When LaAl3Ge3 [P63/mmc] is calculated with r2SCAN, the net spin moment is 0.0 μ_B/atom.
When Sc4Bi3Te [P6_3/mmc] is calculated with r²SCAN+rVV10, the net spin moment is 0.0 μ_B/atom.
When Y2Cd3Si [Pmc2_1] is calculated with r2SCAN, the net spin moment is 0.0 μ_B/atom.
When Ba2SnS4 [P2_1/c] is calculated with r²SCAN+rVV10, the net spin moment is 0.0 μ_B/atom.
We ran r²SCAN+rVV10 on Ho2PoS2 [Immm] (remark: 4f moments left out) and found that its net spin moment is 0.0 μ_B/atom.
We ran r2SCAN on TiVO3 [R-3] and found that its net spin moment is 0.0 μ_B/atom.
When simonite TlHgAs3S6 is calculated with r²SCAN+rVV10, the net spin moment is 0.0 μ_B/atom.
We ran r²SCAN0 on Pd8Pt7NbF48 [R-3] (remark: the magnetic order is undecided) and found that its net spin moment is 0.2 μ_B/atom.
When MgZnNiMnTi4O12 [P1] is calculated with r²SCAN+U, the net spin moment is 0.0 μ_B/atom.
When Be15Sn16BP32 [P-4] is calculated with r2SCAN, the net spin moment is 0.0 μ_B/atom.
When Ag3Sc(PO4)2 [C2/m] is calculated with r²SCAN+rVV10, the net spin moment is 0.0 μ_B/atom.
When ZrMn4Ni15 [P4/mmm] is calculated with r2SCAN (remark: the magnetic order is undecided), the net spin moment is 1.1 μ_B/atom.
When Mn13Ge2 [P-3m1] is calculated with r2SCAN, the net spin moment is 0.0 μ_B/atom.
When Mn2VGe [F-43m] is calculated with r2SCAN, the net spin moment is 1.2 μ_B/atom.
When FeIr5 [Cmmm] is calculated with revTPSS, the net spin moment is 0.0 μ_B/atom.
When Cd2Sn2BiP3 [C2] is calculated with r²SCAN+rVV10, the net spin moment is 0.0 μ_B/atom.
When SrCoRuO5 [C2/c] is calculated with r²SCAN+U, the net spin moment is 0.1 μ_B/atom.
When Pt3Bi2Se2 [I2_13] is calculated with r2SCAN, the net spin moment is 0.0 μ_B/atom.
When CaPdCu [Imma] is calculated with r²SCAN+rVV10, the net spin moment is 0.0 μ_B/atom.
When Zr23NbN12 [Pmm2] is calculated with r2SCAN, the net spin moment is 0.0 μ_B/atom.
When SrHo8Cu8Pb7 [Fmm2] is calculated with r2SCAN (remark: 4f moments left out; the magnetic order is undecided), the net spin moment is 0.0 μ_B/atom.
When Be8Cd7PbGe16P32 [I-4] is calculated with r²SCANh, the net spin moment is 0.0 μ_B/atom.
When Al2SiTe [Pna2_1] is calculated with r2SCAN, the net spin moment is 0.0 μ_B/atom.
When Li2SrSe2 [P-3m1] is calculated with r²SCAN+rVV10, the net spin moment is 0.0 μ_B/atom.